## ZnLi<sub>2</sub>GeO<sub>4</sub> (C2/m)
DFT (PBEsol) results
bulk modulus K: 120 GPa

## MgZnF4 (I41md)
DFT (PBEsol) results
bulk modulus K: 107 GPa

## ordered NbMoSe<sub>2.5</sub>S<sub>0.5</sub> (Pm)
PET-OMat-S (machine-learned potential) results
bulk modulus K: 59 GPa

## Pt-Zn-Ga compound PtZnGa<sub>8</sub> (C222)
PET-MAD-S 1.6 (machine-learned potential) results
bulk modulus K: 71 GPa

## nickel indium bismuth antimonide Ni<sub>6</sub>In<sub>2</sub>BiSb (Pmm2)
SevenNet-l3i5 (machine-learned potential) results
bulk modulus K: 111 GPa

## ordered PbTe<sub>0.5</sub>S<sub>0.5</sub> (P4/mmm)
PET-OMAD-S (machine-learned potential) results
bulk modulus K: 47 GPa

## ordered Si<sub>0.5</sub>Ge<sub>0.5</sub> (Pmma)
PET-OMat-S (machine-learned potential) results
bulk modulus K: 72 GPa

## CoNi2PdGe2Si2 (Pm)
SevenNet-0 (machine-learned potential) results
bulk modulus K: 137 GPa

## ordered InSb<sub>0.75</sub>As<sub>0.25</sub> (P-43m)
MACE-MPA-0 (machine-learned potential) results
bulk modulus K: 43 GPa

## ZnSrOS (Cmcm)
MACE-MPA-0 (machine-learned potential) results
bulk modulus K: 59 GPa

## ordered Si<sub>0.5</sub>Sn<sub>0.5</sub> (Fm-3m)
GFN1-xTB (tight binding) results
bulk modulus K: 98 GPa

## GaIn<sub>2</sub>AsP<sub>2</sub> (Cc)
PET-OMAD-S (machine-learned potential) results
bulk modulus K: 65 GPa